r²SCAN+rVV10 gives Rb2Ba(SeO3)2 in R-3m an energy above hull of 94 meV/atom, a cohesive energy of 4.15 eV/atom and a density of 3.17 g/cm³.
DFT-r2SCAN gives AgCuAs2O6 in C2/c an energy above hull of 97 meV/atom, a cohesive energy of 3.90 eV/atom and a density of 4.98 g/cm³.